First-principles data

Calculations on Mg2Zn5S7 (R3m) with SOGGA yield a calculated widest gap in the density of states around E_F of 2.164 eV and a calculated occupied-unoccupied gap of 2.164 eV.
Calculations on Ag6Cu (Immm) with PET-OMat-S (machine-learned potential) yield a volume of 17.0 A^3/atom.